Simulation summary

Pd3Tl2S4 [Fmmm] by Boltzmann transport with scattering in proportion to the density of states (r2SCAN's bands fitted to HSE06's, with spin-orbit coupling) -> Seebeck coefficient with 10²¹ electrons per cm³ at 600 K, with scattering in proportion to the density of states -45 μV/K, Seebeck coefficient with 10²¹ holes per cm³ at 600 K, with scattering in proportion to the density of states 21 μV/K